DFT results

When CaCuAs [I4₁md, tetragonal] is calculated with DFT (PBEsol), the density of states within about 0.4 eV of the Fermi level is 0.306 states/eV per atom.

When Au₄In₃Sb [Pmm2, orthorhombic] is calculated with DFT (PBEsol), the density of states within about 0.4 eV of the Fermi level is 0.341 states/eV per atom.

When CaPd₆In₆ [C2/m, monoclinic] is calculated with HSE06 hybrid DFT, the density of states within about 0.4 eV of the Fermi level is 0.390 states/eV per atom.

We ran vdW-DF-cx on TiCu4ZnAl2 [P4/mmm] and found that its density of states within about 0.4 eV of the Fermi level is 0.394 states/eV per atom.